| crystal | space group | case | functional | remark | result |
|---|---|---|---|---|---|
| C12H10CuN12 | P-1 | -1.5% biaxial strain in the (001) plane | PBEsol+DMFT | - | largest paramagnetic-state d-shell local moment at long times 0.710 Bohr magnetons; maximum instantaneous local moment of a d shell 0.871 Bohr magnetons |
| CoRh3As4S4 | R3 | - | PBEsol+DMFT | - | calculated band gap 1.07 eV |
| tetragonal ZrW₂CrN₂ | No. 99 | - | r2SCAN meta-GGA | - | E_form -0.63 eV atom⁻¹ |
| monoclinic ordered TiSe₀.₇₅S₀.₂₅ | No. 5 | - | GFN1-xTB (tight binding) | - | V/N 17.8 Å³ per atom |
| monoclinic Sb₆CrP₂O₁₆ | No. 5 | - | PBE+U | - | lattice parameter a 15.65 Å; b 5.396 Å; unit cell dimension c 11.43 Å; interaxial angle β in the conventional cell 132.8 deg |
| monoclinic ordered Ga₀.₄Al₀.₆As₀.₂Sb₀.₈ | No. 8 | under uniaxial strain of +2% in the [010] direction | DFT (PBEsol) | - | calculated band gap 0.34 eV |
| triclinic ordered Zn₀.₂₅Cd₀.₃₇₅Hg₀.₃₇₅Se₀.₂₅Te₀.₇₅ | No. 1 | - | HSE06 hybrid DFT | - | V/N 32.2 Å³ per atom |
| orthorhombic Y₂S₂Se | No. 71 | - | TASK | - | average electron effective mass 0.51 m_e |
| hexagonal MgZnSn | No. 194 | - | HSE06 hybrid DFT | - | density of states N(E) averaged over approximately E_F ± 0.2 eV 0.371 states/eV per atom |
| orthorhombic CsMg₂Zn₂As₃ | No. 47 | - | HSE06 hybrid DFT | - | calculated band gap 1.43 eV |
| BaSrHfS4 | Cmmm | - | r2SCAN+SOC | doubtful | average electron effective mass 0.27 m_e |
| orthorhombic Pd₄NiCoSn₂ | No. 47 | - | r2SCAN meta-GGA | - | ρ 10.74 g/cm³; average nearest-neighbor distance ⟨d_NN⟩ 2.718 Å; lattice parameter a 3.923 Å; b 3.924 Å; unit cell dimension c 7.843 Å; mean Co-site bond distance (CN = 12) 2.730 Å |